First-principles data

InPd4Ge (114) surface (#62) by r2SCAN -> work function Φ 4.7 eV
Ca4Te3S (R3m) by r2SCAN -> mean atomic volume 41 A^3/atom
ZrBa4N4 (#2) by r2SCAN -> mean atomic volume 23 A^3/atom
AsTe (#225) by r2SCAN+rVV10 -> current spin polarization P (majority minus minority) 0.00 %, rms electron velocity at the Fermi level 16.50 10⁵ m/s, minimum plasma frequency over all directions 11.47 eV, product of bulk resistivity and electron mean free path 6.2 10⁻¹⁶ Ω m², minimum ρλ over the transport axes 6.2 10⁻¹⁶ Ω m², resistivity times electron mean free path along the axis where the product is largest 6.2 10⁻¹⁶ Ω m²